Calculations on tetragonal RuZn8Mg31O40 in P4/mmm, no. 123 with HSE yield a calculated fundamental gap including spin–orbit effects of 2.64 eV.